Computed values

CsNa2Sb (Fm-3m, No. 225) by PBEsol+D3 -> directionally averaged hole effective mass (harmonic mean) 0.214 m_e, G_Hill 10.89 GPa, Hill-averaged Young's modulus 27.56 GPa, c11 41.06 GPa, c12 8.85 GPa
C11H17NO3 (P1), -0.75% uniaxial strain along [001] by r2SCAN+D3(BJ) (remark: doubtful) -> directionally averaged hole effective mass (harmonic mean) 4.458 m_e
Cs4RbAuO2Te (P4/mmm, No. 123) by PBEsol (remark: doubtful) -> directionally averaged hole effective mass (harmonic mean) 1.655 m_e
Cs2H2Te (C2/c, No. 15), +2% biaxial strain parallel to (010), zero out-of-plane strain by PBEsol (remark: doubtful) -> directionally averaged hole effective mass (harmonic mean) 1.957 m_e
octasulfur monoxide (Pca21, No. 29), at 8 gigapascals by rev-vdW-DF2 -> directionally averaged hole effective mass (harmonic mean) 1.128 m_e
AgCu7O4 (C2/m, No. 12) by PBEsol (remark: doubtful) -> directionally averaged hole effective mass (harmonic mean) 0.816 m_e
CsRbK2Cl4 (P2/m, No. 10) by SCAN+rVV10 (remark: doubtful) -> directionally averaged hole effective mass (harmonic mean) 1.794 m_e
SbB3N4 (Cm, No. 8) by HLE17 (remark: doubtful: the gap is so narrow that the bands may be inverted) -> directionally averaged hole effective mass (harmonic mean) 1.491 m_e
RbKCdO2 (I4mm), -3% biaxial strain in the (001) plane by PBEsol+D3(BJ) -> directionally averaged hole effective mass (harmonic mean) 1.718 m_e, strain energy per atom 6.103 meV/atom, average in-plane normal stress (+ tensile, − compressive) -1.597 GPa
Cd2Al3GaSe8 (C2) by PBEsol -> directionally averaged hole effective mass (harmonic mean) 0.387 m_e
YIn3Ge4O14 (R-3m, No. 166) by PBEsol -> directionally averaged hole effective mass (harmonic mean) 1.422 m_e
CaMg2BN3 (I4/mmm, No. 139) by PBEsol -> directionally averaged hole effective mass (harmonic mean) 0.881 m_e, G_Hill 40.78 GPa, Hill-averaged Young's modulus 108.1 GPa, c11 162.0 GPa, c12 91.73 GPa
brookite titanium dioxide by r2SCAN -> directionally averaged hole effective mass (harmonic mean) 1.502 m_e, median photon energy of the optical transitions 5.686 eV [experiment: TiO2 (anatase, I41/amd): hole mass = 0.8 m_e]
C20H10N2 (P-1, No. 2), at 4.5 gigapascals by rVV10 (remark: doubtful: the cell isn't fully relaxed) -> directionally averaged hole effective mass (harmonic mean) 2.340 m_e
BaCaZr2O6 (Amm2, No. 38) by SCAN (remark: doubtful) -> directionally averaged hole effective mass (harmonic mean) 1.785 m_e
Cs2NiBr5 (P4/mmm, No. 123) by HISS (remark: doubtful) -> directionally averaged hole effective mass (harmonic mean) 1.150 m_e
magnesium aluminate spinel (Fd-3m, No. 227), -1.5% biaxial strain parallel to (110), zero out-of-plane strain by TASK -> directionally averaged hole effective mass (harmonic mean) 2.142 m_e
Sr2ScAuO6 (Fm-3m, No. 225), at 6 gigapascals by r2SCAN (remark: doubtful) -> directionally averaged hole effective mass (harmonic mean) 2.202 m_e
In3AlP3As (P3m1, No. 156) by PBEsol -> directionally averaged hole effective mass (harmonic mean) 0.156 m_e
Li2CdSiS2Te2 (C2, No. 5) by SG4 -> directionally averaged hole effective mass (harmonic mean) 1.134 m_e
BaAl2ZrO6 (P21/c), at 10 GPa by r2SCAN -> directionally averaged hole effective mass (harmonic mean) 1.500 m_e
MgAg2ZrSe4 (I-4, No. 82), +1.2% (001) biaxial strain by r2SCAN -> directionally averaged hole effective mass (harmonic mean) 1.113 m_e, strain energy per atom 0.771 meV/atom, average in-plane normal stress (+ tensile, − compressive) 0.372 GPa
AuScBrI3 (P1) by rVV10 -> directionally averaged hole effective mass (harmonic mean) 0.979 m_e
Ca4AsSe2Cl (I4/mmm) by TPSS (remark: doubtful) -> directionally averaged hole effective mass (harmonic mean) 0.616 m_e